DFT results

| crystal | space group | theory | density of states within about 0.4 eV of the Fermi energy [states/eV per atom] |
|---|---|---|---|
| cubic VCr | Pm-3m | AM05 | 0.885 |